Simulation summary

DFT-PBEsol gives TaZr2C (Cmmm) a formation energy of -0.3 eV atom⁻¹. DFT-r2SCAN predicts that Zr4Cu3 (I4/mmm) has a formation energy of -0.1 eV atom⁻¹.